formula & case & theory & remark & result \\
\hline
monoclinic HfO2 & N atom occupying an O lattice site, charge -1, on the O site with 4 Hf at 2.14 to 2.25 Å, atom: Hf with 6 O at 2.06 to 2.26 Å and 1 N at 2.12 Å, 2.1 Å from the defect & HSE06 ΔSCF on r2SCAN geometries & such values missed their lab check, which had only other elements; the frozen core may make Hf's shifts 10 to 20% too large & ΔE_B(Hf 4f) relative to the perfect crystal -0.66 eV \\
m-HfO2(001) on a-SiO2 & Hf atom (bonded to 6 O at 2.04 to 2.30 Å and 1 H at 2.07 Å; bonded to the added H; 1.4 Å into the monoclinic HfO2 from the interface) at an O vacancy with added 2 H (charge +2; 0.9 Å into the monoclinic HfO2 from the interface) in a stack & r2SCAN ΔSCF on HSE06 geometries & atoms' shifts narrowly missed their lab check; one small model of the interface; the frozen core made Hf's shifts 21% too large in test molecules & defect-induced shift in the Hf 4f binding energy of the same atom 0.71 eV \\